Computed values

reaction Rh(Cp)* → Rh* + (Cp)* on Rh(111) precovered with 7.9 CO per nm², 1.01 nm² surface supercell | rev-vdW-DF2 (remark: a lower path may have been missed; DFT didn't follow the whole path) | Rh-C bond length in the transition state (breaking bond) 2.66 Å | ν_imag of the transition state (magnitude, slab frozen) 36 cm^-1 | net Bader charge on the adsorbate in the activated complex 0.80 e | ZPE correction to Ea,fwd -0.06 eV